Simulation summary

formula & space group & system & method & remark & result \\
\hline
monoclinic La$_3$Ir$_7$Pd$_2$ & C2/m, No. 12 & substitutional Ag on the Ir site (AgIr) (6-fold site), on 1 of 21 sublattice sites & PBEsol & - & DOS near E$_F$ (about ±0.4 eV) 0.740 states/eV per atom \\
rhombohedral Ti$_2$AlC & R3m, No. 160 & substitutional Zr on the Ti site (ZrTi) (site 1 of 2), on 1 of 14 sublattice sites & r2SCAN+D3(BJ)-ATM & - & DOS near E$_F$ (about ±0.4 eV) 0.406 states/eV per atom \\
SrRhF6 & R-3m & neutral F vacancy, 24-atom cell & PBEsol & - & DOS near E$_F$ (about ±0.4 eV) 0.640 states/eV per atom; degree of spin polarisation around E$_F$ -42.84 %; net magnetic moment of the simulation cell (spin only) 2 Bohr magnetons; max. atomic spin moment m$_s$ 0.489 Bohr magnetons \\
hexagonal Ti$_4$InSnC$_2$ & P$\bar{6}$m2, No. 187 & - & LAK & - & DOS near E$_F$ (about ±0.4 eV) 0.388 states/eV per atom \\
Zr6BiSb & Pm-3 & - & SOGGA & - & DOS near E$_F$ (about ±0.4 eV) 1.342 states/eV per atom \\
gamma′-trinickel aluminide & Pm$\bar{3}$m, No. 221 & substitutional Ge on the Al site (GeAl), 25% Ge doping & r2SCAN & - & DOS near E$_F$ (about ±0.4 eV) 0.621 states/eV per atom; degree of spin polarisation around E$_F$ -45.52 %; net magnetic moment of the simulation cell (spin only) 3.032 Bohr magnetons; max. atomic spin moment m$_s$ 0.283 Bohr magnetons \\
Mn5Si3-type Zr$_5$Si$_3$ & P6$_3$/mcm, No. 193 & - & optB88-vdW & - & DOS near E$_F$ (about ±0.4 eV) 0.548 states/eV per atom \\
Fe13Ge3 & Pm-3m & Ga substituting for Fe (site 4 of 4), 1 in 26 & PBEsol & - & DOS near E$_F$ (about ±0.4 eV) 0.872 states/eV per atom; degree of spin polarisation around E$_F$ -7.32 %; max. atomic spin moment m$_s$ 2.475 Bohr magnetons \\
monoclinic Pt$_4$CuAl$_3$ & C2/m, No. 12 & substitutional Sn on the Al site (SnAl) (next to 4 Al and 8 Pt), on 1 of 12 sublattice sites & r2SCAN & - & DOS near E$_F$ (about ±0.4 eV) 0.267 states/eV per atom \\
monoclinic Ca$_6$PdAu$_5$ & C2/m, No. 12 & substitutional Zr on the Ca site (ZrCa) (next to 6 Au and 2 Pd), on 1 of 18 sublattice sites & r2SCAN & - & DOS near E$_F$ (about ±0.4 eV) 0.556 states/eV per atom \\
triclinic barium bismuth oxide & P$\bar{1}$, No. 2 & - & WC & - & DOS near E$_F$ (about ±0.4 eV) 0.074 states/eV per atom \\
MnAgIn2Se2S2 & Fmm2 & - & AM05 & - & DOS near E$_F$ (about ±0.4 eV) 0.304 states/eV per atom; degree of spin polarisation around E$_F$ -52.44 %; max. atomic spin moment m$_s$ 3.872 Bohr magnetons \\
hexagonal TiNi$_2$Al & P6$_3$/mmc, No. 194 & neutral Ti-on-Ni antisite (TiNi), periodic cell with 32 atoms & AM05 & - & DOS near E$_F$ (about ±0.4 eV) 0.741 states/eV per atom \\
La2MnPt9 & P4/mmm & neutral Mn-on-Pt antisite (site 1 of 4), 24-atom cell & WC & - & DOS near E$_F$ (about ±0.4 eV) 0.600 states/eV per atom; degree of spin polarisation around E$_F$ 19.89 %; net magnetic moment of the simulation cell (spin only) 13.28 Bohr magnetons; max. atomic spin moment m$_s$ 3.982 Bohr magnetons \\
Pt2S2SeTe & P2/m & neutral Se vacancy, 24-atom cell & HSE06 & - & DOS near E$_F$ (about ±0.4 eV) 0.236 states/eV per atom \\
Zr6MoAg & C2/m & Pb substituting for Mo, 1 in 4 & vdW-DF-cx & - & DOS near E$_F$ (about ±0.4 eV) 1.085 states/eV per atom \\
tetragonal MgPd$_2$Ag & P4/mmm, No. 123 & - & HSE06 & doubtful: the average over energy may be far from the value at the Fermi level itself, and can even change the other way & DOS near E$_F$ (about ±0.4 eV) 0.222 states/eV per atom \\
tetragonal trinickel boride & I$\bar{4}$, No. 82 & - & SOGGA & - & DOS near E$_F$ (about ±0.4 eV) 0.879 states/eV per atom \\
trigonal Rb$_2$OsF$_6$ & P$\bar{3}$m1, No. 164 & neutral native F interstitial (F$_{\mathrm{i}}$), periodic cell with 27 atoms & LDA & - & DOS near E$_F$ (about ±0.4 eV) 0.429 states/eV per atom; degree of spin polarisation around E$_F$ -79.75 %; net magnetic moment of the simulation cell (spin only) 5 Bohr magnetons; max. atomic spin moment m$_s$ 1.476 Bohr magnetons \\
trigonal AgPdAl$_3$ & P3m1, No. 156 & - & HSE03+SOC & - & DOS near E$_F$ (about ±0.4 eV) 0.175 states/eV per atom \\
trigonal Zr$_3$IrRhAuZn$_3$ & P3, No. 143 & neutral Zn vacancy (VZn), periodic cell with 27 atoms & r2SCAN+SOC & - & DOS near E$_F$ (about ±0.4 eV) 0.576 states/eV per atom \\
monoclinic TaSn$_2$SSe$_5$ & Cm, No. 8 & - & rev-vdW-DF2 & - & DOS near E$_F$ (about ±0.4 eV) 0.236 states/eV per atom \\
monoclinic LaIrCu & C2/m, No. 12 & - & r2SCAN+D3(BJ) & - & DOS near E$_F$ (about ±0.4 eV) 0.506 states/eV per atom \\
orthorhombic Si$_2$CGe & Pmc2$_1$, No. 26 & substitutional Pb on the Si site (PbSi) (site 1 of 4), on 1 of 16 sublattice sites & HSE06 & doubtful: the cell, or its vacuum, may be too small for this result & DOS near E$_F$ (about ±0.4 eV) 0.068 states/eV per atom \\
Nb4VC5 & C2/m & - & vdW-DF3-opt2 & - & DOS near E$_F$ (about ±0.4 eV) 0.425 states/eV per atom \\
rhombohedral Pd$_{20}$Te$_7$ & R$\bar{3}$, No. 148 & - & r2SCAN+rVV10 & - & DOS near E$_F$ (about ±0.4 eV) 0.426 states/eV per atom \\
HfNbTi2O8 & Pmm2 & - & HSE06 & - & DOS near E$_F$ (about ±0.4 eV) 0.239 states/eV per atom \\
hexagonal MnAuCu$_6$ & P$\bar{6}$m2, No. 187 & - & PBEsol & not the ground state & DOS near E$_F$ (about ±0.4 eV) 0.458 states/eV per atom; degree of spin polarisation around E$_F$ -29.76 %; max. atomic spin moment m$_s$ 3.704 Bohr magnetons \\
monoclinic Pd$_3$Au$_8$ & C2/m, No. 12 & substitutional Hg on the Au site (HgAu) (site 3 of 4), on 1 of 24 sublattice sites & vdW-DF2 & - & DOS near E$_F$ (about ±0.4 eV) 0.301 states/eV per atom \\
tetragonal MgRh$_2$PdB & P4/mmm, No. 123 & - & r2SCAN & - & DOS near E$_F$ (about ±0.4 eV) 0.737 states/eV per atom \\
tetragonal RuPtAl$_2$ & P4/mmm, No. 123 & substitutional Au on the Pt site (AuPt), on 1 of 8 sublattice sites & optB88-vdW & - & DOS near E$_F$ (about ±0.4 eV) 0.236 states/eV per atom \\
monoclinic Hf$_2$ZrTaS$_8$ & Cm, No. 8 & substitutional Se on the S site (SeS) (site 6 of 8), on 1 of 16 sublattice sites & optB88-vdW & - & DOS near E$_F$ (about ±0.4 eV) 0.288 states/eV per atom \\